DFT results

GeTe (R3m) (polar rhombohedral structure, in compression along [2-1-10], other stresses relaxed) was studied in r²SCAN (remark: past the first instability in r2SCAN), where its shortest Ge–Te bond length at peak stress among bonds present in the unstrained crystal equals 2.65 Å and its max. Ge-Te interatomic distance at max. stress (zero-strain neighbor list) equals 3.75 Å.